DFT results

With r2SCAN on HSE06 geometries, we obtain for C on O's site next to Si on Al's site in alpha-Al2O3 (space group R-3c) (charge +1, spin 1, about C1 symmetry) (remark: such values missed their lab check; not corrected for spin contamination) a spin-spin dipolar zero-field splitting parameter D of 22368 MHz and a magnitude of the spin-spin contribution to the fine-structure parameter E of 187 MHz.